First-principles data

Ge11 Si1 Sn2 (R3m) / SOGGA (remark: doubtful: it includes the strain energy of another functional's geometry) / ΔHf 0.06 eV/atom
Be3 S3 Se1 Sn1 (Pmm2) / hybrid DFT (HSE06) / ΔHf -0.72 eV/atom
Cs1 Mo1 O6 S1 (P312) / mBEEF (remark: doubtful: it includes the strain energy of another functional's geometry) / ΔHf -1.63 eV/atom
B2 yttrium monoantimonide / DFT (r2SCAN) / ΔHf -0.95 eV/atom; vs expt.: YSb (NaCl type, Fm-3m): formation enthalpy = -1.15 eV/atom
Cs1 N4 Rb1 V2 (F-43m) / BLYP / ΔHf -0.85 eV/atom
AuAgPd6In4 (P3m1) / DFT (PBEsol) / ΔHf -0.40 eV/atom
AgCu3 (P4/nmm) / TM (remark: doubtful: it includes the strain energy of another functional's geometry) / ΔHf 0.06 eV/atom
ZrIrCuIn (F-43m) / vdW-DF-C09 / ΔHf -0.43 eV/atom
Ca1 O4 Sr1 Ti1 (Cmcm) / hybrid DFT (HSE06) (remark: doubtful: it includes the strain energy of another functional's geometry) / ΔHf -3.19 eV/atom
Cr2 Si3 Y2 (C2/m) / PET-OMat-S (machine-learned potential) / ΔHf -0.28 eV/atom
I1 In2 Li1 S3 (Cm) / hybrid DFT (HSE06) / ΔHf -0.87 eV/atom
Y3ScS4 (Pm-3m) / optPBE-vdW / ΔHf -2.13 eV/atom
Al1 Na1 Se2 (P-3m1) / RPA@r²SCAN (remark: doubtful: it includes the strain energy of another functional's geometry) / ΔHf -1.26 eV/atom
Ag1 Ni1 S2 (P6_3/mmc) / DFT (r2SCAN) / ΔHf -0.29 eV/atom
Cu1 Ni2 Ti3 (P-3m1) / LAK (remark: doubtful: it includes the strain energy of another functional's geometry) / ΔHf -0.17 eV/atom
Pb3 Se3 Te4 Zn4 (R3m) / PET-MAD-S 1.6 (machine-learned potential) / ΔHf -0.51 eV/atom
titanium(IV) telluride (P6_3mc) / DFT (LDA) (remark: doubtful: it includes the strain energy of another functional's geometry) / ΔHf -0.71 eV/atom; vs expt.: TiTe2 (P-3m1): formation enthalpy = -50.9 kcal/mol, or -0.736 eV/atom
Bi1 Mg1 Pb2 Sb1 (Cmc2_1) / PET-OMat-S (machine-learned potential) / ΔHf -0.07 eV/atom
S1 Te3 V1 W1 (P3m1) / DFT (LDA) (remark: doubtful: it includes the strain energy of another functional's geometry) / ΔHf -0.36 eV/atom
Nb3 Se1 (Pm-3n) / MS-B86bl / ΔHf -0.19 eV/atom
C14 Nb2Co3Si / SCAN (remark: doubtful: it includes the strain energy of another functional's geometry) / ΔHf -0.39 eV/atom
MnCo2In3 (P4/mmm) / DFT (PBEsol) / ΔHf 0.15 eV/atom
Ba2 Co3 P3 (Immm) / MACE-MPA-0 (machine-learned potential) / ΔHf -0.58 eV/atom
Ag4 Sc5 Zn1 (P4/mmm) / hybrid DFT (HSE06) / ΔHf -0.31 eV/atom